First-principles data

| formula | case | method | remark | log kb (base 10, backward reaction, s⁻¹) at 250 °C |
|---|---|---|---|---|
| bare W(110) | reaction C5H13O2Si* → C3H7* + C2H6O2Si* at a full inhibitor layer of trimethoxy(propyl)silane (bound by Si(nPr)(OMe)3 → SiC5H13O2* + CH2O* + ½ H2; 2.0 per nm²), 1.48 nm² cell | transition-state theory on rev-vdW-DF2//r²SCAN+rVV10 | r2SCAN+rVV10 missed its lab check on layers' densities and losses; an unconfirmed saddle; the products may lie far above their lowest places; with estimated vibrations | 10.9 |